We ran the study of doping limits (r2SCAN+rVV10, against HSE06's band edges) on tetragonal Ga4GeSb2Se (space group I-4) and found that its p-type doping limit relative to the valence band maximum is 0.03 eV and its n-type Fermi-level pinning position below the conduction band edge is 0.41 eV.
We ran the study of doping limits (r2SCAN, against HSE06's band edges) on ZrAgIn (space group F-43m) and found that its p-type doping limit relative to the valence band maximum is 0.21 eV.
We ran the study of doping limits (r2SCAN, against HSE06's band edges) on chalcopyrite magnesium silicon diphosphide (space group I-42d) and found that its p-type doping limit relative to the valence band maximum is 0.29 eV, its n-type Fermi-level pinning position below the conduction band edge is -0.44 eV and its lower of the n-type and p-type doping limits is -0.44 eV.
When Ca2Te3O8 (space group C2/c) is calculated with the study of doping limits (r2SCAN, against HSE06's band edges), the p-type doping limit relative to the valence band maximum is 1.38 eV and the n-type Fermi-level pinning position below the conduction band edge is 1.53 eV.
We ran the study of doping limits (r2SCAN, against HSE06's band edges) on tetragonal Be3ZnTe4 (space group I-42m) and found that its p-type doping limit relative to the valence band maximum is -0.81 eV, its n-type Fermi-level pinning position below the conduction band edge is 0.83 eV and its larger of the n-type and p-type doping limits is 0.83 eV.
When tetragonal ZnHgTe2 (space group I-42d) is calculated with the study of doping limits (r2SCAN+rVV10, against HSE06's band edges), the p-type doping limit relative to the valence band maximum is -0.40 eV, the n-type Fermi-level pinning position below the conduction band edge is 0.07 eV and the lower of the n-type and p-type doping limits is -0.40 eV.
We ran the study of doping limits (r2SCAN+rVV10, against HSE06's band edges) on tetragonal Zn2GeTe4 (space group I-4) and found that its p-type doping limit relative to the valence band maximum is 0.03 eV and its n-type Fermi-level pinning position below the conduction band edge is -0.02 eV.
When ZrSnO4 (space group P2/c) is calculated with the study of doping limits (r2SCAN, against HSE06's band edges), the p-type doping limit relative to the valence band maximum is 1.28 eV and the n-type Fermi-level pinning position below the conduction band edge is 0.49 eV.
When rhombohedral lithium indate (space group R-3m) is calculated with the study of doping limits (r2SCAN+rVV10, against HSE06's band edges), the p-type doping limit relative to the valence band maximum is 1.76 eV.
We ran the study of doping limits (r2SCAN+rVV10, against HSE06's band edges) on hexagonal GaZn2O2N (space group P63mc) and found that its p-type doping limit relative to the valence band maximum is 2.09 eV and its n-type Fermi-level pinning position below the conduction band edge is -0.60 eV.
When orthorhombic LaOS (space group Cmce) is calculated with the study of doping limits (r2SCAN, against HSE06's band edges), the p-type doping limit relative to the valence band maximum is -0.77 eV.
When orthorhombic BeZnO2 (space group Pna21) is calculated with the study of doping limits (r2SCAN, against HSE06's band edges), the p-type doping limit relative to the valence band maximum is 0.59 eV and the n-type Fermi-level pinning position below the conduction band edge is 0.09 eV.